Simulation summary

formula	system	theory	remark	smallest bond length d(Al–O) [Å]	longest Al-O bond distance [Å]
clean (0001)-oriented α-Al2O3 surface	surface Al atom (bonded to 5 O; 0.7 Å below the adsorbate-free surface's top heavy atom) beside reacted AlMe3 (split into CH3Al (on O) and 2 × CH3 (on Al)), coverage = 0.73/nm2	r²SCAN+rVV10	other products may be lower	1.72	2.11